Calculated properties

HfW₂TiSi₄ (Pm) by PET-OMat-S (machine-learned potential) -> volume per atom 15.1 A^3/atom
SrPbLa4O8 (Amm2) by GGA-PBE -> volume per atom 18.0 A^3/atom